formula & functional & remark & activation barrier from the separately adsorbed reactants [eV] \\
\hline
CH$_{2}$CO + O → CHCO + OH reaction with all species adsorbed on Ru(10$\bar{1}$5) & optB88-vdW//rev-vdW-DF2 & the same calculation in rev-vdW-DF2 missed its lab check; a lower path, on which other bonds change too, may exist & 1.70 \\